First-principles data

- transition state in the aqueous cleavage of the Si-N bond of Si(NH2)-NH at a corner of the cage Si4(NH)6, whose other corners bear H (a cluster model of silicon nitride) by HF, 3 further explicit waters, etchant at 1 mol/L, direct path with no adduct; at this point: Si-F forms and Si-N breaks: B3LYP-D4/C-PCM Si(central)–N(leaving) bond length 1.902 Å, magnitude of the imaginary vibrational frequency 77 cm⁻¹, incipient Si–F bond length 2.623 Å, entering group–reaction centre–leaving group angle 174 °
- first intermediate of Si-N bond cleavage by HF in the silicon nitride cluster model Si(NH2)2(OH)-NHSiH3 in water, 3 further explicit waters, etchant at 1 mol/L, associative path; at this point: adduct: B3LYP-D4/C-PCM Si(central)–N(leaving) bond length 1.735 Å
- fourth transition state in the aqueous cleavage of the Si-N bond of SiF3-NHSiH3 (a cluster model of silicon nitride) by H2PO4⁻, 3 further explicit waters, etchant at 1 mol/L, associative path; at this point: Si-N breaks: B3LYP-D4/C-PCM Si(central)–N(leaving) bond length 3.066 Å, magnitude of the imaginary vibrational frequency 85 cm⁻¹
- first intermediate in the aqueous cleavage of the Si-N bond of Si(OH)2-NH in the ring Si(OH)2NH(SiH2NH) (a cluster model of silicon nitride) by acid hydrolysis with H3O⁺, 3 further explicit waters, etchant at 1 mol/L, associative path; at this point: adduct: B3LYP-D4/C-PCM Si(central)–N(leaving) bond length 1.725 Å
- third transition state in the aqueous cleavage of the Si-N bond of Si(NHSiH3)2F-NHSiH3 (a cluster model of silicon nitride) by NH2OH (by its O), 3 further explicit waters, etchant at 1 mol/L, associative path; at this point: Si-N breaks: B3LYP-D4/C-PCM Si(central)–N(leaving) bond length 2.629 Å, magnitude of the imaginary vibrational frequency 95 cm⁻¹
- the fourth intermediate in the aqueous cleavage of the Si-N bond of Si(NH2)3-NHSiH3 (a cluster model of silicon nitride) by water (helped by H3PO4), 3 further explicit waters, etchant at 1 mol/L, associative path; at this point: adduct: B3LYP-D4/C-PCM Si(central)–N(leaving) bond length 1.854 Å, d(Si–O) of the new bond 1.637 Å, ∠(new ligand–central atom–leaving group) 110 °
- fifth intermediate in the aqueous cleavage of the Si-N bond of Si(NH2)3-N(SiH3)2 (a cluster model of silicon nitride) by water (helped by NH4⁺), 3 further explicit waters, etchant at 1 mol/L, associative path; at this point: adduct: B3LYP-D4/C-PCM Si(central)–N(leaving) bond length 1.957 Å
- third transition state in the aqueous cleavage of the Si-N bond of SiF3-NHSiH3 (a cluster model of silicon nitride) by F⁻, 1 further explicit water, etchant at 1 mol/L, associative path; at this point: Si-N breaks: B3LYP-D4/C-PCM Si(central)–N(leaving) bond length 3.122 Å, magnitude of the imaginary vibrational frequency 66 cm⁻¹
- fifth transition state in the aqueous cleavage of the Si-N bond of SiF3-N(SiH3)2 (a cluster model of silicon nitride) by water (helped by H2SO4), 3 further explicit waters, etchant at 1 mol/L, its parts already together, associative path; at this point: Si-N breaks: B3LYP-D4/C-PCM Si(central)–N(leaving) bond length 2.581 Å, magnitude of the imaginary vibrational frequency 86 cm⁻¹
- the second intermediate in the aqueous cleavage of the Si-N bond of Si(OH)3-NH2 (a cluster model of silicon nitride) by water (helped by H3PO4), 3 further explicit waters, etchant at 1 mol/L, associative path; at this point: adduct: B3LYP-D4/C-PCM Si(central)–N(leaving) bond length 1.984 Å
- the third intermediate in the aqueous cleavage of the Si-N bond of Si(NH2)3-N(SiH3)2 (a cluster model of silicon nitride) by water (helped by H2SO4), 3 further explicit waters, etchant at 1 mol/L, its parts already together, associative path; at this point: adduct: B3LYP-D4/C-PCM Si(central)–N(leaving) bond length 1.987 Å, d(Si–O) of the new bond 1.640 Å, ∠(new ligand–central atom–leaving group) 87 °
- third intermediate in the aqueous cleavage of the Si-N bond of SiF3-N(SiH3)2 (a cluster model of silicon nitride) by HCl, 3 further explicit waters, etchant at 1 mol/L, its parts already together, associative path; at this point: adduct: B3LYP-D4/C-PCM Si(central)–N(leaving) bond length 2.021 Å, d(Si–O) of the new bond 1.644 Å, ∠(new ligand–central atom–leaving group) 91 °
- second intermediate in the aqueous cleavage of the Si-N bond of SiF-NH at a corner of the cage Si4(NH)6, whose other corners bear H (a cluster model of silicon nitride) by HF, 3 further explicit waters, etchant at 1 mol/L, associative path; at this point: adduct: B3LYP-D4/C-PCM Si(central)–N(leaving) bond length 2.099 Å
- TS3 of the aqueous Si(NHSiH3)3-NH2 + H2O reaction assisted by NH3 (Si–N cleavage, cluster model of SiN_x), 3 further explicit waters, etchant at 1 mol/L, associative path; at this point: Si-N breaks: B3LYP-D4/C-PCM Si(central)–N(leaving) bond length 2.463 Å, magnitude of the imaginary vibrational frequency 104 cm⁻¹
- SiCN model cluster Si(CH2SiH3)(OH)2-NHSiH3 at the second transition state of its silicon–nitrogen bond scission by HF in aqueous medium, 3 further explicit waters, etchant at 1 mol/L, associative path; at this point: Si-N breaks: B3LYP-D4/C-PCM Si(central)–N(leaving) bond length 2.493 Å, magnitude of the imaginary vibrational frequency 132 cm⁻¹
- first intermediate in the aqueous cleavage of the Si-N bond of Si(OH)3-NHSi(CH3)3 (a cluster model of SiCN) by F⁻, 3 further explicit waters, etchant at 1 mol/L, associative path; at this point: adduct: B3LYP-D4/C-PCM Si(central)–N(leaving) bond length 1.750 Å, d(Si–F) of the new bond 1.784 Å, ∠(new ligand–central atom–leaving group) 89 °
- first intermediate formed when water, aided by H3PO4, cleaves the Si-N bond of the silicon nitride model cluster Si(NH2)3-N(SiH3)2 in aqueous solution, 3 further explicit waters, etchant at 1 mol/L, associative path; at this point: adduct: B3LYP-D4/C-PCM Si(central)–N(leaving) bond length 1.757 Å, d(Si–O) of the new bond 1.877 Å, ∠(new ligand–central atom–leaving group) 93 °
- third intermediate in the aqueous cleavage of the Si-N bond of Si(OH)3-NH2 (a cluster model of silicon nitride) by F⁻, 1 further explicit water, etchant at 1 mol/L, associative path; at this point: adduct: B3LYP-D4/C-PCM Si(central)–N(leaving) bond length 2.036 Å, d(Si–F) of the new bond 1.750 Å, ∠(new ligand–central atom–leaving group) 169 °
- transition state of the gas-phase reaction Si(CH3)3(N(CH3)2) + Si(OH)(CH3)(OSiH3)2 → Si(CH3)(OSiH3)2(OSi(CH3)3) + HN(CH3)2, singlet path; second reactant: a molecular model of a silanol beside a methyl; surface modeled: a low-k organosilicate: ωB97X-D3(BJ) bond-breaking Si···N distance 1.90 Å, Si-N Mayer bond order (breaking bond) 0.76, bond-breaking H···O distance 1.61 Å, H-O Mayer bond order (breaking bond) 0.14, d(Si–O) of the forming bond 2.31 Å, Si–O Mayer bond order (forming bond) 0.28
- first intermediate in the aqueous cleavage of the Si-N bond of Si(NHSiH3)2F-NHSiH3 (a cluster model of silicon nitride) by water, 3 further explicit waters, in pure water, associative path; at this point: adduct: B3LYP-D4/C-PCM Si(central)–N(leaving) bond length 1.732 Å, d(Si–O) of the new bond 1.932 Å, ∠(new ligand–central atom–leaving group) 88 °
- first intermediate in the aqueous cleavage of the Si-N bond of SiH-NH at a corner of the cage Si4(NH)6, whose other corners bear H (a cluster model of silicon nitride) by F⁻, 3 further explicit waters, etchant at 1 mol/L, associative path; at this point: adduct: B3LYP-D4/C-PCM Si(central)–N(leaving) bond length 1.789 Å, d(Si–F) of the new bond 1.844 Å, ∠(new ligand–central atom–leaving group) 88 °
- second intermediate in the aqueous cleavage of the Si-N bond of Si(NH2)2(OH)-NHSiH3 (a cluster model of silicon nitride) by water (helped by H2PO4⁻), 3 further explicit waters, etchant at 1 mol/L, associative path; at this point: adduct: B3LYP-D4/C-PCM Si(central)–N(leaving) bond length 1.726 Å
- sixth transition state in the aqueous cleavage of the Si-N bond of Si(NH2)2F-NHSiH3 (a cluster model of silicon nitride) by acid hydrolysis with H3O⁺, 3 further explicit waters, etchant at 1 mol/L, associative path; at this point: Si-N breaks: B3LYP-D4/C-PCM Si(central)–N(leaving) bond length 2.877 Å, magnitude of the imaginary vibrational frequency 54 cm⁻¹
- the first transition state in the aqueous cleavage of the Si-N bond of SiF3-NHSi(OH)3 (a cluster model of silicon nitride) by OH⁻, 3 further explicit waters, etchant at 1 mol/L, associative path; at this point: Si-O forms and H transfer: B3LYP-D4/C-PCM Si(central)–N(leaving) bond length 1.673 Å, magnitude of the imaginary vibrational frequency 103 cm⁻¹, incipient Si–O bond length 2.642 Å, entering group–reaction centre–leaving group angle 85 °